| Compound | Space group | Theory | Thermal expansion along c at 300 K by a learned potential [10⁻⁶/K] | expt. |
|---|---|---|---|---|
| tetragonal Mo5Si3 | I4/mcm | a learned potential, quasi-harmonic to first order, on a structure that the potential relaxed and DFT didn't | 10.4 | linear thermal expansion coefficient 11.5 10⁻⁶/K (D8m, single crystal, along c, 300 K) |